DFT results

Zr4AuIn3 (P4/mmm); GGA-PBEsol; ΔH_f -0.4 eV per atom
Bi2ZnCaBa (Cmc2_1); HSE; ΔH_f -0.9 eV per atom
Ni2Pd4Fe3 (C2/m); GGA-PBEsol; ΔH_f 0.0 eV per atom
W2Te3S (Cm); rVV10; ΔH_f -0.2 eV per atom
LaCN2F (Cmcm); HSE; ΔH_f -1.8 eV per atom
Bi3Y4PS4 (I-42m); HSE; ΔH_f -1.5 eV per atom
SnZr2 (P4/nmm); WC (remark: doubtful: it includes the strain energy of another functional's geometry); ΔH_f -0.5 eV per atom
SnCuSb (F-43m); r²SCAN; ΔH_f 0.1 eV per atom
NiCo3Se2S6 (C2/m); PET-OMat-S (machine-learned potential) (remark: doubtful: it includes the strain energy of another functional's geometry); ΔH_f -0.3 eV per atom
GaNiIrMg (F-43m); HSE; ΔH_f -0.5 eV per atom
Ag3Sc3Te2Se4 (C2/m); LDA (remark: doubtful: it includes the strain energy of another functional's geometry); ΔH_f -1.0 eV per atom
Al2CuSe3I (Cm); r2SCAN+D3(BJ)-ATM; ΔH_f -0.8 eV per atom
CoFe2 (I4/mmm); r²SCAN; ΔH_f -0.2 eV per atom
AgRhTi4 (P4/mmm); r2SCAN+rVV10; ΔH_f -0.4 eV per atom
Ni2CoMo2Si4 (Imm2); PET-OMat-S (machine-learned potential); ΔH_f -0.1 eV per atom
Y2SrO4 (Fd-3m); HSE; ΔH_f -3.5 eV per atom
Pd7ScAs2 (I4/mmm); PET-OMat-S (machine-learned potential); ΔH_f -0.6 eV per atom
Zn3Ru6VNb2 (Immm); r²SCAN; ΔH_f -0.3 eV per atom
Cs2ThH2S4 (P-1); r2SCAN+SOC (remark: doubtful: it includes the strain energy of another functional's geometry); ΔH_f -1.4 eV per atom
TeSeF (P-1); rVV10; ΔH_f -0.8 eV per atom
LiSiGeAs3 (Cc); GGA-PBEsol; ΔH_f -0.1 eV per atom
Ag2SiTe3 (Imm2); r²SCAN; ΔH_f -0.1 eV per atom
ZnCd3Te3Se (Cm); PET-OMat-S (machine-learned potential); ΔH_f -0.5 eV per atom
Cr3Si-type RhNb3; HSE; ΔH_f -0.4 eV per atom
Sc4ZrAg5 (P4/mmm); MACE-MPA-0 (machine-learned potential); ΔH_f -0.2 eV per atom
Bi4AuAg3Sr4 (P-43m); HSE; ΔH_f -0.7 eV per atom
MgScCu2 (Fm-3m); r²SCAN; ΔH_f -0.2 eV per atom
GaCo4CaSrB3 (C2); MACE-MPA-0 (machine-learned potential); ΔH_f -0.2 eV per atom
FeMnMo2V4 (Pmm2); r2SCAN+rVV10; ΔH_f -0.1 eV per atom
Y2CaO4 (Fd-3m); LDA; ΔH_f -3.7 eV per atom
NiMn2O8 (P-3), 2D sheet, layer count 1; r2SCAN+rVV10; ΔH_f -1.2 eV per atom
Sn6Ru4Ce (I-42m); SevenNet-l3i5 (machine-learned potential); ΔH_f -0.3 eV per atom